First-principles data

[DFT-LDA] Ag2AuSn in P4/mmm: mean density of states in a window of roughly ±0.4 eV centred on EF = 0.308 states/eV per atom
[DFT-LDA] N2OZr2 in I4/mmm (remark: doubtful: it includes the strain energy of another functional's geometry): formation energy = -2.43 eV per atom